Crystal & Space group & Case & Method & Energy relative to the unstrained structure [meV atom⁻¹] & Mean biaxial stress (tension positive) [GPa] \\
\hline
boron subphosphide & R-3m, #166 & +2.4% isotropic strain within the (0001) plane & DFT (PBEsol) & 15.04 & 11.97 \\